{"formula": "Si5C4Ge", "sg": "Cm", "case": "neutral C vacancy (site 1 of 4), 30-atom cell", "xc": "vdW-DF2", "density of states within about 0.4 eV of the Fermi level [states/eV per atom]": 0.116}
{"formula": "ScCdInO4", "sg": "R3m", "case": "(11-20) surface, 8.7 Å film", "xc": "LDA", "calculated band gap [eV]": 1.30}